Calculated properties

| formula | space group | system | functional | result |
|---|---|---|---|---|
| monoclinic In3 Se2 | #12 | - | MACE-MPA-0 (machine-learned potential) | V/N 28.1 Å³/atom |
| tetragonal Fe1 Ge2 Ru1 Sr1 | #119 | (1 0 0) slab, 8.2 Å film | PBEsol | surface energy per unit area 1.46 J m⁻² |
| Sr5Au2Ga | Fmmm | neutral Sr vacancy (9-fold site), 32-atom cell | r2SCAN | average DOS within approximately ±0.4 eV of the Fermi level 0.691 states/eV per atom |
| L12 TaCo3 | Pm-3m | Sb substituting for Ta, 1 in 8 | HSE03 | average DOS within approximately ±0.4 eV of the Fermi level 0.400 states/eV per atom |